Computed values

At the r²SCAN + SOC level, holes in LiSr2ReO6 [I4/m] shows a 300 K Seebeck coefficient when doped to 1e+18 carriers per cubic centimeter of 779 μV/K, a 300 K Seebeck coefficient when doped to 1e+19 carriers per cubic centimeter of 580 μV/K, a 300 K Seebeck coefficient when doped to 1e+20 carriers per cubic centimeter of 382 μV/K and a 300 K Seebeck coefficient when doped to 1e+21 carriers per cubic centimeter of 188 μV/K.
At the r²SCAN + SOC level, electrons in La4Se7S [P1] (remark: The undoped crystal's own electrons and holes change the coefficient by 10 μV/K or more up to 10¹⁹ per cm³ at 600 K and up to 10¹⁹ at 900 K, and the second set's often at heavier doping and lower temperature too. Those values, of which some even have their sign reversed, hang on the gap, and on giving electrons and holes the same relaxation time. r2SCAN usually makes a gap too narrow) shows a 300 K Seebeck coefficient when doped to 1e+18 carriers per cubic centimeter of -382 μV/K, a 300 K Seebeck coefficient when doped to 1e+19 carriers per cubic centimeter of -195 μV/K and a 300 K Seebeck coefficient when doped to 1e+20 carriers per cubic centimeter of -60 μV/K.
At the r²SCAN + SOC level, electron carriers in V2O11Se2 [C2/c] shows a 300 K Seebeck coefficient when doped to 1e+18 carriers per cubic centimeter of -639 μV/K, a 300 K Seebeck coefficient when doped to 1e+19 carriers per cubic centimeter of -441 μV/K, a 300 K Seebeck coefficient when doped to 1e+20 carriers per cubic centimeter of -250 μV/K and a 300 K Seebeck coefficient when doped to 1e+21 carriers per cubic centimeter of -96 μV/K.
According to r²SCAN + SOC, electrons in KMgH9C2O10 [P-1] has a 300 K Seebeck coefficient when doped to 1e+18 carriers per cubic centimeter of -425 μV/K, a 300 K Seebeck coefficient when doped to 1e+19 carriers per cubic centimeter of -233 μV/K and a 300 K Seebeck coefficient when doped to 1e+20 carriers per cubic centimeter of -79 μV/K.
At the r²SCAN + SOC level, holes in beryllium difluoride (BeF2) [P6222] (remark: The holes are so heavy that they may hop rather than move in bands, which the calculation assumes) shows a 300 K Seebeck coefficient when doped to 1e+18 carriers per cubic centimeter of 852 μV/K, a 300 K Seebeck coefficient when doped to 1e+19 carriers per cubic centimeter of 653 μV/K, a 300 K Seebeck coefficient when doped to 1e+20 carriers per cubic centimeter of 455 μV/K and a 300 K Seebeck coefficient when doped to 1e+21 carriers per cubic centimeter of 258 μV/K.
According to r²SCAN + SOC, holes in beta-sodium disulphide has a 300 K Seebeck coefficient when doped to 1e+18 carriers per cubic centimeter of 663 μV/K, a 300 K Seebeck coefficient when doped to 1e+19 carriers per cubic centimeter of 466 μV/K, a 300 K Seebeck coefficient when doped to 1e+20 carriers per cubic centimeter of 279 μV/K and a 300 K Seebeck coefficient when doped to 1e+21 carriers per cubic centimeter of 124 μV/K.
According to HSE06 + SOC, electron carriers in InBi2AgS5 [Cmc21] has a 300 K Seebeck coefficient when doped to 1e+18 carriers per cubic centimeter of -478 μV/K, a 300 K Seebeck coefficient when doped to 1e+19 carriers per cubic centimeter of -284 μV/K, a 300 K Seebeck coefficient when doped to 1e+20 carriers per cubic centimeter of -113 μV/K and a 300 K Seebeck coefficient when doped to 1e+21 carriers per cubic centimeter of -48 μV/K.
According to r²SCAN + SOC, electron carriers in ScAgP2S6 [P-31c] has a 300 K Seebeck coefficient when doped to 1e+18 carriers per cubic centimeter of -739 μV/K, a 300 K Seebeck coefficient when doped to 1e+19 carriers per cubic centimeter of -541 μV/K, a 300 K Seebeck coefficient when doped to 1e+20 carriers per cubic centimeter of -342 μV/K and a 300 K Seebeck coefficient when doped to 1e+21 carriers per cubic centimeter of -141 μV/K.
According to r²SCAN + SOC, electrons in SrLaMgNbO6 [I-4] has a 300 K Seebeck coefficient when doped to 1e+18 carriers per cubic centimeter of -682 μV/K, a 300 K Seebeck coefficient when doped to 1e+19 carriers per cubic centimeter of -484 μV/K, a 300 K Seebeck coefficient when doped to 1e+20 carriers per cubic centimeter of -289 μV/K and a 300 K Seebeck coefficient when doped to 1e+21 carriers per cubic centimeter of -122 μV/K.
According to r²SCAN + SOC, holes in tetragonal Na3PS4 [P-421c] has a 300 K Seebeck coefficient when doped to 1e+18 carriers per cubic centimeter of 601 μV/K, a 300 K Seebeck coefficient when doped to 1e+19 carriers per cubic centimeter of 404 μV/K, a 300 K Seebeck coefficient when doped to 1e+20 carriers per cubic centimeter of 221 μV/K and a 300 K Seebeck coefficient when doped to 1e+21 carriers per cubic centimeter of 86 μV/K.
At the r²SCAN + SOC level, electron carriers in Au2CaF12 [P-4m2] shows a 300 K Seebeck coefficient when doped to 1e+18 carriers per cubic centimeter of -585 μV/K, a 300 K Seebeck coefficient when doped to 1e+19 carriers per cubic centimeter of -389 μV/K, a 300 K Seebeck coefficient when doped to 1e+20 carriers per cubic centimeter of -209 μV/K and a 300 K Seebeck coefficient when doped to 1e+21 carriers per cubic centimeter of -86 μV/K.
According to r²SCAN + SOC, electron carriers in CuLaBaS3 [Pnma] has a 300 K Seebeck coefficient when doped to 1e+18 carriers per cubic centimeter of -496 μV/K, a 300 K Seebeck coefficient when doped to 1e+19 carriers per cubic centimeter of -299 μV/K, a 300 K Seebeck coefficient when doped to 1e+20 carriers per cubic centimeter of -120 μV/K and a 300 K Seebeck coefficient when doped to 1e+21 carriers per cubic centimeter of -22 μV/K.